Calculated properties

r²SCAN run on CaGeN [P4/nmm], V_Ge⁰, supercell of 24 atoms finished: mean radial displacement of the defect's first coordination shell (positive outward) = 0.247 Å, maximum host-atom displacement Δr_max = 0.247 Å
r2SCAN+D3(BJ) run on Pt3S4Se4Sn [P-3m1], S_Se⁰ (next to 3 Pt), supercell of 36 atoms finished: mean radial displacement of the defect's first coordination shell (positive outward) = -0.037 Å, maximum host-atom displacement Δr_max = 0.045 Å
r²SCAN run on NiPd3Se4 [P42/m], V_Ni⁰, supercell of 32 atoms finished: mean radial displacement of the defect's first coordination shell (positive outward) = -0.010 Å, maximum host-atom displacement Δr_max = 0.056 Å
r²SCAN run on CoNi5Pt6 [P4/mmm], Pt_Ni⁰ (site 2 of 3), supercell of 48 atoms finished: mean radial displacement of the defect's first coordination shell (positive outward) = 0.043 Å, maximum host-atom displacement Δr_max = 0.079 Å